1. Ir(CO)3 adsorbed on Si-terminated IrSi(011) (axes b < a < c): rev-vdW-DF2 (remark: this method missed its lab check) formation energy referenced to solid Ir and gas-phase CH₄, H₂O and H₂ 3.83 eV
2. CCNH adsorbed on Ni/Si-terminated NiSi(111): rev-vdW-DF2 (remark: this method missed its lab check) formation energy (gas-phase references: CH₄, NH₃, H₂) 2.94 eV
3. interstitial chlorine in low-density amorphous InGaZnO₄ (5.53 g/cm³), at a site where it rests at charge -1 as a chloride ion, with Cl bonded to Zn at 2.30 Å, Zn at 2.51 Å, In at 2.77 Å, Fermi level at the conduction band minimum, against ½Cl2: HISS (remark: a learned potential made the glass; not checked against measurements; one site in one model) defect formation energy, q = -1 -0.96 eV
4. Cl_i in a-In-Ga-Zn-O (In:Ga:Zn = 1:4:1), averaged over sites, Fermi level at E_C, chemical potential from ½Cl₂: DFT-r2SCAN (remark: a learned potential made the glass; not checked against measurements) defect formation energy, q = -1 -0.92 eV
5. SiH adsorbed on Ni(111): RPBE//rev-vdW-DF2 (remark: the same calculation in rev-vdW-DF2 missed its lab check) formation energy (reference species: SiH₄(g), H₂(g)) -0.75 eV
6. CNH₂ adsorbed on Ru/Si-terminated CsCl-type RuSi(110): r2SCAN+rVV10//rev-vdW-DF2 (remark: the same calculation in rev-vdW-DF2 missed its lab check) formation energy (gas-phase references: CH₄, NH₃, H₂) 1.63 eV
7. Mo(PF₃)* on Si-terminated t-MoSi₂(112): r2SCAN+rVV10//rev-vdW-DF2 (remark: the same calculation in rev-vdW-DF2 missed its lab check) formation energy referenced to solid Mo and gas-phase HF, PH₃ and H₂ -2.64 eV
8. fluorine substituting for oxygen in amorphous indium gallium zinc oxide (In:Ga:Zn = 5:1:6), for E_F at the conduction band minimum and ½F₂ and ½O₂ reservoirs, at the oxygen site formerly bound to zinc at 2.02 and 2.03 Å and indium at 2.17 and 2.19 Å: DFT-HSE06 (remark: a learned potential made the glass; not checked against measurements; one site in one model) defect formation energy, q = +1 -1.32 eV, defect formation energy, q = -1 -0.01 eV